First-principles data

Crystal; Symmetry; Case; Functional; Result
MoNiP2; P63/mmc; -; r2SCAN; Fermi velocity (RMS average) 4.78 10⁵ m/s
Li2RbSb; Pmmn; -; r2SCAN; calculated E_gap 1.22 eV
O2SeTl6; P31m; -; r2SCAN+rVV10; volume per atom 25.6 A^3/atom
YSnSbO6; P42nm; -; HSE06; formation energy from the elements -2.14 eV per atom
BeTe3Zn2; Imm2; -; HSE06; net magnetization 0.00 μB/atom
MgZnF4; P21/c; -; r2SCAN; "density 4.10 g/cc; energy relative to competing phases 1 meV/atom; crystal binding energy relative to isolated atoms 4.33 eV per atom"
Br3CdNdO; R-3m; temperature: 300; r2SCAN+rVV10; "direction-averaged phonon thermal conductivity of the isotopically pure crystal at 300 K from the Boltzmann transport equation with r2SCAN 3.65 W/m·K; Γ_4ph/Γ_total of heat-carrying phonons at 300 K (r2SCAN, BTE) 10 %; r2SCAN BTE mean free path Λ50 at 50% thermal conductivity accumulation at 300 K 31.6 nm"
KNaH2; I41/amd; -; HSE06+D3; calculated E_gap 4.33 eV